Calculated properties

crystal; case; functional; remark; peak cross-section of the O K-edge absorption (1st of 3 peaks) [Mb]; peak cross-section of the O K-edge absorption (2nd of 3 peaks) [Mb]; peak cross-section of the O K-edge absorption (3rd of 3 peaks) [Mb]
a-InGaZnO4 model prepared by cooling at 270 K/ps; O atom (neighbours In at 2.05 Å (which has 5 O), In at 2.08 Å (5 O), Zn at 2.14 Å (5 O)), quenched sample no. 4, free of defects, convolved with a 1 eV broadening function, energies calibrated on the observed peak of ZnO; r2SCAN with a full core hole; "not checked against measurements; a learned potential made the glass"; 0.91; 0.61; 0.61